Calculated properties

Compound, Symmetry, Case, Theory, Theoretical band gap Eg [eV]
Ag2CsBrCl2, No. 63, -, rev-vdW-DF2, 2.09
PrSn3, -, "(111) film, about 8 Å thick, with Pb for the outermost Sn", DFT-PBEsol, 0.00
InB2P2As, P3m1, "(11-20) surface, 7.0 Å film", DFT (LDA), 0.45
RhFeS4 (001), No. 14, 11.0 Å thin film, PBEsol+DMFT, 0.00